compound & case & method & remark & ¹⁷O C_Q [MHz] \\
\hline
amorphous InGaZnO4 (cooled at 3 K/ps) & O atom (bonded to 3 Ga; 2.78 Å from the defect) at interstitial H (charge -1; as a hydroxyl; nearest metals Ga at 2.4 Å, Ga at 2.5 Å, Zn at 2.5 Å, Ga at 2.6 Å and In at 2.7 Å) & HSE06 on r2SCAN geometries & such values missed their lab check; a learned potential made the glass; metals trap two of the electrons, and in HSE06 such forms are almost never as stable as charge +1; includes a lasting rearrangement of the glass & 6.53 \\